First-principles data

At the r2SCAN+D3(BJ) level, As4Se3 (tetraarsenic triselenide) (R-3m, #166) (remark: without LO-TO splitting) shows a top optical phonon of 287 cm-1.